- Si (silicon), substitutional Ga paired with substitutional Se, charge 0, spin 1/2, about C3v symmetry, nucleus: Ga with 3 Si at 2.38 Å and 1 Se at 2.63 Å, part of the defect, 4.11 Å from the atom with the most spin: HSE06 (remark: probably depends on the cell's size) net spin on the atom (in its Voronoi cell) 0.026 electrons, net s spin on the atom (in its PAW sphere) 0.001 electrons, net p spin on the atom (in its PAW sphere) 0.014 electrons
- alpha-quartz germanium dioxide (P3121), N on the O site, net spin 1 μB at charge 0 and 0 μB at charge -1: HISS mass-weighted displacement ΔQ between the charge states (0/-1) 2.63 amu^½ Å, largest displacement of an atom between the charge states (0/-1) 0.17 Å
- amorphous indium gallium oxide with an atomic In:Ga ratio of 1:2, O atom (bonded to 1 In and 3 Ga; 2.59 Å from the defect) at interstitial H (charge -1; as H on metal; nearest metals Ga at 1.5 Å, Ga at 1.9 Å, Ga at 2.8 Å, In at 3.0 Å and Ga at 3.1 Å): r²SCAN (remark: such values missed their lab check; a learned potential made the glass; usually not the lowest form at this charge) quadrupole coupling C_Q of ¹⁷O 1.87 MHz, field-gradient asymmetry η 0.89
- the reaction Mo((CH3)3CN)2(N(CH3)2)2* → Mo((CH3)3CN)2(CH3NCH2)(N(CH3)2)* + H* on Mo(321) precovered with 16.2 B per nm², 1.67 nm² cell: RPBE//rev-vdW-DF2 (remark: the barrier may be far too high, as the path may not begin at the reactant's lowest pose; only an estimate, as no saddle converged) energy of the transition state relative to the gas-phase reactant 0.85 eV
- theta-alumina, Hf on the Al site, on the Al site with 6 O neighbours at a mean 1.93 Å, net spin 0 μB at charge +1 and 1 μB at charge 0: r²SCAN (remark: from an extrapolated curve; such values missed their lab check) relaxation energy (charge 0, from the geometry of charge +1) 1.32 eV, Huang Rhys factor (charge 0, from the geometry of charge +1) 31
- 4H-SiC (P63mc), As on Si's site next to Sc on Si's site, 4H polytype, charge +1, spin 1/2, on the hexagonal site of Si and the quasi-cubic site of Si, about Cs symmetry, nucleus: Si with 4 C at 1.87 to 1.89 Å, 4.5 Å from the atom with the most spin, mean of 2 alike: PBEsol on HSE06 geometries (remark: the isotropic part lacks core polarization) isotropic ²⁹Si hyperfine coupling a -3.16 MHz, axial ²⁹Si hyperfine coupling b (A∥ = a + 2b) -2.12 MHz
- the gas-phase dissociation BMe2(acac) → BMe2 + acac, acac: acetylacetonato: CCSD(T)//ωB97X-D3(BJ) (remark: not checked against measurements) bond dissociation energy at 0 K 5.64 eV
- (CH3)2NNH2 adsorbed on NH-precovered Ru(0001) with 9.8 NH per nm², 1.02 nm² cell: rev-vdW-DF2 net Bader charge on the adsorbate -0.01 e, work function change on adsorption -0.08 eV, highest harmonic wavenumber of the adsorbate 3256 cm-1
- Ti3AlC(001)/m-HfO2(001)/Ti3AlC(001) stack, Ti atom (bonded to 1 C at 2.23 Å, 1 N at 2.23 Å, 3 Al at 2.68 to 2.94 Å and 1 Hf at 3.20 Å; bonded to the added N; in the electrode's outer plane) at N on O's site (1.7 Å into the monoclinic HfO2(001) from the electrode's outer plane) in a stack: PBEsol ΔSCF on r2SCAN geometries (remark: atoms' shifts narrowly missed their lab check; one small model of the interface; atoms move off their sites; the stack's own moments are left out) core-level Ti 2p3/2 binding energy (from the Fermi level, calibrated to one measured line) 454.88 eV, core-level Ti 2p binding-energy shift (relative to the mean line inside the electrode without the defect) 0.29 eV, initial-state part of the Ti 2p shift (relative to the mean line inside the electrode without the defect) 0.42 eV, final-state (screening) part of the Ti 2p shift (relative to the mean line inside the electrode without the defect) -0.13 eV
- Ta_3/ZrN(100) (clean surface), lowest form found, unreacted with the surface: RPBE (remark: the same calculation in r2SCAN+rVV10 missed its lab check) binding energy per atom against isolated adatoms (positive if bound) 1.23 eV, energy to detach one atom as an isolated adatom 1.54 eV, energy per atom relative to the bulk metal 2.27 eV, binding energy per atom against free atoms (positive if bound) 5.21 eV
- InSb:Mg (F-43m, N_Mg = 9.0×10²⁰ cm⁻³, 6.25% of In sites), periodic array of neutral dopants, at the undoped r2SCAN+rVV10 lattice, no spin-orbit coupling: r²SCAN (remark: not checked against measurements) Fermi level below the valence band edge (undoped host with as many holes in rigid bands) 0.307 eV, density of states at the Fermi level (undoped host with as many holes in rigid bands) 4.8e+21 per eV per cm³
- orthorhombic Pca2_1 HfO2 with Y and Ge on 12.5% and 6.25% of the cation sites and compensating V_O on 3.12% of the O sites, stress-free, one quasi-random Hf26Y4Ge2O62 cell, single domain, axis 1 the long one and 3 along the polarization as counted from fluorite: PBEsol (remark: not checked against measurements) piezoelectric constant d31 -1.3 pm/V, piezoelectric constant d32 -1.3 pm/V, piezoelectric constant d15 1.9 pm/V, piezoelectric constant d24 13.0 pm/V
- amorphous gallium zinc oxide with an atomic Ga:Zn ratio of 1:1, O atom (bonded to 3 Ga; 2.93 Å from the defect) at an O vacancy holding two H (charge 0; as two H on metals; the missing O was bonded to 2 Ga and 1 Zn; nearest metals Ga at 1.7 Å, Ga at 2.9 Å, Ga at 3.1 Å, Zn at 3.6 Å and Ga at 3.7 Å): r²SCAN (remark: not checked against measurements; a learned potential made the glass; includes a lasting rearrangement of the glass; with the core hole its sign may differ) initial-state O 1s binding-energy shift (relative to its element's mean in the defect-free film) 0.13 eV, initial-state O 1s binding-energy shift (relative to the same atom without the defect) -0.22 eV
- GeSe2 glass, reaction Se-Se + CH3OH → Se-OCH3 + H-Se of one molecule with one Se-Se bond, at one 2.35 Å bond picked as typical, with the attacked Se bonded to 1 Se and 1 Ge, and the leaving Se to 1 Se and 1 Ge at an angle of 97° to the bond: r2SCAN on r2SCAN+rVV10 geometries (remark: barely checked against measurements; a learned potential made the glass; probably about 0.2 eV too low, to judge by coupled cluster on molecules) activation barrier (from the molecule's lowest state beside the bond) 2.56 eV
- inward diffusion of N at the Al-terminated Al3Ta(110) surface, the most weakly bound atom of an adsorbed layer of 4.3 N atoms/nm² (3 per cell), with the others left on the surface, from its most stable site up to 2.15 Å deep to that 2.15 to 5 Å deep: RPBE + harmonic transition-state theory on rescaled rev-vdW-DF2 geometries and vibrations (remark: not checked against measurements) log10 of the rate constant in s⁻¹ (200 °C) -3.2, log10 of the rate constant in s⁻¹ (300 °C) -0.4, log10 of the rate constant in s⁻¹ (400 °C) 1.6
- hexagonal Co (cobalt) (P63/mmc), in tension along [10-11], other stresses relaxed: PBEsol magnetic moment (per 2-atom cell, at 0% tensile strain) 3.14 μB, magnetic moment (per 2-atom cell, at 1% tensile strain) 3.15 μB, magnetic moment (per 2-atom cell, at 2.5% tensile strain) 3.16 μB, magnetic moment (per 2-atom cell, at 5% tensile strain) 3.19 μB, magnetic moment (per 2-atom cell, at 6.2% tensile strain) 3.2 μB, magnetic moment (per 2-atom cell, at 7.5% tensile strain) 3.21 μB
- amorphous indium zinc oxide with an atomic In:Zn ratio of 1:5, O atom (bonded to 1 In and 2 Zn; to 2 In and 2 Zn without the defect; 2.03 Å from the defect) at an O vacancy (charge +2; the missing O was bonded to 2 In and 2 Zn; nearest metals In at 2.4 Å, In at 2.5 Å, Zn at 2.6 Å, Zn at 2.6 Å and Zn at 3.4 Å): r²SCAN (remark: not checked against measurements; a learned potential made the glass; without the cell's charged background, about 0.2 eV higher per unit of positive charge; with the core hole its sign may differ) initial-state O 1s binding-energy shift (relative to its element's mean in the defect-free film) -0.13 eV, initial-state O 1s binding-energy shift (relative to the same atom without the defect) 0.04 eV
- zircon-type hafnium silicate, Mn on the Hf site, charge +2, spin 5/2, about Cs symmetry, nucleus: Si with 4 O at 1.60 to 1.64 Å, 3.51 Å from the atom with the most spin: r2SCAN on HSE06 geometries net spin on the atom (in its Voronoi cell) -0.016 electrons
- Pca2₁ Hf0.5Zr0.5O2 with 3.12% Sr on cation sites, compensated by vacancies on 1.56% of O sites, clamped to the polar phase's (111) plane at -1% biaxial strain, in its own lowest orientation, one quasi-random Zr16Hf15SrO63 cell: r²SCAN (remark: not checked against measurements) calculated band gap (counting any defect levels) 4.11 eV
- amorphous In-Ga-Zn oxide (In:Ga:Zn = 3:2:1), Zn atom (neighbours O at 1.88, 1.92, 2.12 and 2.16 Å; nearest metal Ga at 3.04 Å; 2.79 Å from the defect) at interstitial H (charge +1; as a hydroxyl; nearest metals In at 2.5 Å, Zn at 2.5 Å, Zn at 2.8 Å, In at 2.9 Å and In at 3.0 Å): HSE06 on r2SCAN geometries (remark: such values missed their lab check; a learned potential made the glass) quadrupole coupling C_Q of ⁶⁷Zn 53.7 MHz, field-gradient asymmetry η 0.68
- amorphous InGaZnO_x (In/Ga/Zn molar ratio 4/1/1), Ga atom (bonded to 5 O; 3.62 Å from the defect) at an O vacancy holding one H (charge +1; as H on metal; the missing O was bonded to 3 In; nearest metals In at 2.1 Å, In at 2.3 Å, In at 2.5 Å, In at 3.1 Å and In at 3.2 Å): LAK on r2SCAN geometries (remark: such values missed their lab check; a learned potential made the glass) quadrupole coupling C_Q of ⁷¹Ga -15.3 MHz
- the reaction HI* → H* + I* on Rh(111) precovered with 2.5 Me-amd per nm², 1.57 nm² cell, Me-amd: N,N'-dimethylacetamidinate: harmonic transition-state theory on r2SCAN+rVV10//rev-vdW-DF2 (remark: the same calculation in rev-vdW-DF2 missed its lab check on clean surfaces' barriers; the saddle is mainly another motion than the bond's breaking; the slab's lower magnetic state isn't used) log10 of the forward rate constant in s⁻¹ (200 °C) 12.4, log10 of the forward rate constant in s⁻¹ (300 °C) 12.4, log10 of the forward rate constant in s⁻¹ (400 °C) 12.5, log10 of the backward rate constant in s⁻¹ (300 °C, per site at unit coverages) -6.7
- AlN (aluminum nitride), Zr on the Al site paired with a N monovacancy, charge +1, spin 1/2, about Cs symmetry, nucleus: Al with 3 N at 1.86 to 1.90 Å, 2.91 Å from the atom with the most spin: HSE06 quadrupole coupling eQVzz/h of ²⁷Al 11.8 MHz, field-gradient asymmetry η 0.23, net spin on the atom (in its Voronoi cell) 0.144 electrons, net s spin on the atom (in its PAW sphere) 0.012 electrons, net p spin on the atom (in its PAW sphere) 0.033 electrons, net d spin on the atom (in its PAW sphere) 0.006 electrons
- a shorted capacitor of polar (Pca21) Hf0.5Zr0.5O2 (001) between Cu(111) electrodes, 8 cation planes thick, ordered alloy, fcc Cu strained to fit the film, abrupt single-domain model, polarization counted from cubic fluorite: RPBE on r2SCAN+rVV10 geometries (remark: the same calculation in r2SCAN+rVV10 missed its lab check; includes any change in the interface's bonding) change in the electron barrier on polarization switching (pointing away from the electrode minus toward it) -0.83 eV
- amorphous gallium zinc oxide with an atomic Ga:Zn ratio of 2:1, O atom (bonded to 2 Ga and 1 Zn; 3.14 Å from the defect) at interstitial H (charge -1; as H on metal; nearest metals Ga at 1.6 Å, Zn at 2.1 Å, Zn at 2.8 Å, Ga at 2.9 Å and Zn at 3.5 Å): r²SCAN (remark: such values missed their lab check; a learned potential made the glass; usually not the lowest form at this charge; includes a lasting rearrangement of the glass) quadrupole coupling C_Q of ¹⁷O 5.27 MHz, field-gradient asymmetry η 0.78
- wurtzite GaN (P63mc), Mn on Ga's site next to S on N's site, charge +1, spin 2, about Cs symmetry, nucleus: Mn with 3 N at 1.90 to 1.97 Å and 1 S at 2.34 Å, part of the defect and with the most spin: DD-PBE0 on HSE06 geometries (remark: transition-metal guests' couplings missed their lab check; the orbital term is left out, and may be large) isotropic ⁵⁵Mn hyperfine coupling a -51.7 MHz, axial ⁵⁵Mn hyperfine coupling b (A∥ = a + 2b) 19.7 MHz
- Ge-Ge bond oxidation of GeH(GeH3)2-GeH3 (germanium cluster model) by H2O2 with HF in aqueous solution, 3 further explicit waters, etchant at 1 mol/L, its parts already together, one-step oxidation: ωB97M-V/C-PCM//B3LYP-D4 (remark: this method missed its lab check; B3LYP-D4 and ωB97M-V disagree, so the saddle may be misplaced; probably too high, as this functional overestimates saddles with a long O-O bond; ωB97M-V's barriers for Ge and SiGe are far above those from measured etch rates) Gibbs energy barrier at 25 °C (largest rise from the reactants or any minimum reached first) 164.6 kJ/mol, log10 of the Eyring rate per bond in s⁻¹ (25 °C, 1 mol/L of preassociated etchant) -16.0
- baddeleyite-type hafnium oxide, Ir at an interstitial site, charge 0, spin 1/2, about C1 symmetry, nucleus: Hf with 7 O at 2.11 to 2.25 Å and 1 Ir at 2.51 Å, 2.51 Å from the atom with the most spin: DD-PBE0 on HSE06 geometries (remark: this charge is never the stable one) net spin on the atom (in its Voronoi cell) -0.012 electrons
- Pca2₁ HfO2 with 12.5% La on cation sites, compensated by vacancies on 3.12% of O sites, clamped to the polar phase's (001) plane at -2% biaxial strain, in its own lowest orientation, one quasi-random Hf28La4O62 cell: r2SCAN+rVV10 (remark: not checked against measurements) shortest edge of the pseudocubic cell 4.992 Å, middle edge of the pseudocubic cell 5.163 Å, longest edge of the pseudocubic cell 5.312 Å
- Pt(cyclo-CH2CH2CHCHCH2CHCHCH)* → Pt* + cyclo-CH2CH2CHCHCH2CHCHCH* on Pt(111): RPBE//rev-vdW-DF2 (remark: this method puts whole depositions too far uphill) reaction energy (each species adsorbed separately) 0.91 eV
- wurtzite beryllium oxide (P63mc), Cr at an interstitial site, in the lowest form on its migration path: PBEsol (remark: not checked against measurements) relaxation volume (charge 0) 20.4 Å³
- rutile TiO2 (P42/mnm), Os on Ti's site, charge +2, spin 1, about C2h symmetry, nucleus: Ti with 6 O at 1.84 to 2.09 Å, 3.05 Å from the atom with the most spin, mean of 2 alike: PBEsol on HSE06 geometries net spin on the atom (in its Voronoi cell) 0.016 electrons